solid Zr2(acac)2(OiPr)6, molecular crystal in the P-1 structure, primitive cell of 1 formula unit
functional: r²SCAN+rVV10//rev-vdW-DF2
remark: the same calculation in rev-vdW-DF2 missed its lab check on differences between like compounds; melting and decomposition are ignored; the volume may be wrong, to judge by measurements
log₁₀(P_sat/Pa) at 100 °C: -1.4
log₁₀(P_sat/Pa) at 150 °C: 1.4

first TS for cleaving the Si-N bond of a Si(NH2)(OH)2-NH2 silicon nitride cluster with HF in the presence of H3PO4, in aqueous solution, 3 further explicit waters, etchant at 1 mol/L, its parts already together, associative path; at this point: Si-O forms
functional: ωB97M-V/SMD//B3LYP-D4
Wiberg index of the scissile Si–N bond to the leaving group: 0.56
net atomic charge of the silicon centre from intrinsic atomic orbitals: 1.88 e
intrinsic atomic orbital (IAO) charge of the departing nitrogen: -0.79 e
Wiberg bond index (WBI) for the incipient Si–O bond: 0.11

magnesium oxide (space group Fm-3m), O vacancy next to C replacing O, in the energetically most favorable arrangement on its migration route
functional: HSE06 hybrid DFT
remark: a rival form or path lies close; not checked against measurements
ΔV_rel (q = -2, EF = EV): 17.6 Å³
ΔV_rel (q = -2, EF = EC): -3.1 Å³

substitutional F on the O site in amorphous Ga-Zn-O (Ga:Zn = 1:2), mean across sites
functional: DD-PBE0
remark: a learned potential made the glass; not checked against measurements
ΔE for filling V_O with ½F2 (q = 0 → +1, EF = E_CBM, negative if favorable): -3.71 eV
ΔE for filling V_O with ½F2 (q = +2 → +1, EF = E_CBM, negative if favorable): -5.67 eV

a-InGaZnO4 (low density, 5.24 g/cc), In atom (bonded to 4 O; 2.64 Å from the defect) at an O vacancy holding two H (charge 0; as two H on metals; the missing O was bonded to 1 In, 1 Ga and 1 Zn; nearest metals Ga at 1.7 Å, Zn at 2.0 Å, In at 2.6 Å, Zn at 3.0 Å and In at 3.6 Å)
functional: LAK on r²SCAN geometries
remark: such values missed their lab check, which had only other elements; a learned potential made the glass; includes a lasting rearrangement of the glass
indium-115 quadrupolar coupling C_Q: 412 MHz

freestanding (100) film of cubic-phase CeO2 (fluorite, space group Fm-3m) with a thickness of 6 cation layers, with 1 adsorbed HF per face in a 29 Å² surface unit cell
functional: r²SCAN+rVV10
remark: not checked against measurements
vertical distance from cation layer 1 to cation layer 2, counted from the surface and averaged over the upper and lower faces: 2.707 Å
vertical distance from cation layer 2 to cation layer 3, counted from the surface and averaged over the upper and lower faces: 2.717 Å
vertical distance from cation layer 3 to cation layer 4, counted from the surface and averaged over the upper and lower faces: 2.713 Å

Ru(10-10) with 1.1 Cl per nm² on its terrace, etch step *RuO3 + *Cl → RuO3Cl(g) (the Ru is an adatom, and takes Cl from the terrace), 0.92 nm² cell
functional: rev-vdW-DF2//r²SCAN+rVV10
remark: not checked against measurements; its electronic state is in doubt; r2SCAN+rVV10's magnetism here may be an artefact; the open-shell product is less sure
energy of reaction with the products at infinite separation: 7.82 eV
desorption energy of the volatile product: 7.67 eV

transition structure of aqueous Hf-O bond scission by water in the Hf(OH)F2-OHf(OH)3 cluster representing HfO2, 3 further explicit waters, in pure water, hydrolysis; at this point: Hf-O breaks
functional: B3LYP-D4/C-PCM
Hf-O bond distance (bond to the leaving group): 3.226 Å
absolute value of the imaginary frequency: 93 cm-1

wurtzite AlN (space group P63mc), Hf on Al's site next to Hf on Al's site, charge +1, spin 1/2, about Cs symmetry, nucleus: N with 2 Al at 1.85 to 1.87 Å and 2 Hf at 2.05 Å, 2.05 Å from the atom with the most spin
functional: PBEsol on HSE06 geometries
isotropic ¹⁴N hfcc: 0.67 MHz
¹⁴N dipolar HFCC A_dip (A∥ = A_iso + 2A_dip): 2.38 MHz
quadrupolar coupling constant CQ for nitrogen-14: 0.88 MHz
net unpaired spin inside the atomic Voronoi polyhedron: 0.071 electrons

ordered Hf0.5Zr0.5O2 (space group Pc), Ta replacing Hf next to La replacing Hf, polar orthorhombic phase, Hf and Zr in alternate (001) planes, charge +1, spin 1/2, about C1 symmetry, nucleus: Ta with 7 O at 1.87 to 2.27 Å, part of the defect, 3.75 Å from the atom with the most spin
functional: r²SCAN on HSE06 geometries
remark: transition-metal guests' couplings missed their lab check; a lower, rearranged state exists; the isotropic part lacks core polarization; in a test radical the isotropic part was over 25% off the all-electron value
axial component b of the ¹⁸¹Ta hyperfine tensor (A∥ = A_iso + 2b): -0.14 MHz

monoclinic ZrO2(010) between TiN(001) electrodes with 5.5 more O per nm², interstitial H (3.3 Å into the electrode from the electrode's outer plane; nearest its centre are H at 0.0 Å, Ti at 1.8 Å and Ti at 1.8 Å) in a stack
functional: PBEsol on r²SCAN geometries
remark: atoms' shifts narrowly missed their lab check; one small model of the interface; a lower structure may be missing
initial-state contribution to the defect-induced Ti 2p binding-energy shift ΔEB, averaged over 2 atoms at a distance of 1.8 Å from the defect center: -0.03 eV
initial-state contribution to the defect-induced Ti 2p binding-energy shift ΔEB, averaged over 2 atoms at a distance of 1.9 Å from the defect center: -0.01 eV
mean defect-induced chemical shift of the nitrogen 1s binding energy (initial state, 2 atoms, lower-valued of 2 environments at 2.0 Å from the defect centre): -0.06 eV
defect-induced ΔEB(N 1s) (initial state, averaged over 2 atoms 2.0 Å from the defect center, higher of 2 distinct values there): 0.01 eV
initial-state contribution to the defect-induced N 1s binding-energy shift ΔEB, averaged over 2 atoms at a distance of 3.4 Å from the defect center: -0.01 eV
initial-state contribution to the defect-induced Ti 2p binding-energy shift ΔEB, averaged over 3 atoms at a distance of 3.5 Å from the defect center: 0.04 eV

a-Ga-Zn-O (cation ratio Ga:Zn = 5:1), Ga atom (bonded to 5 O; to 4 O without the defect; 2.59 Å from the defect) at interstitial H (charge -1; as a hydroxyl; nearest metals Ga at 2.4 Å, Ga at 2.6 Å, Zn at 2.6 Å, Ga at 2.7 Å and Zn at 2.9 Å)
functional: LAK on r²SCAN geometries
remark: such values missed their lab check; a learned potential made the glass; metals trap two of the electrons; includes a lasting rearrangement of the glass
⁷¹Ga C_Q: 26.8 MHz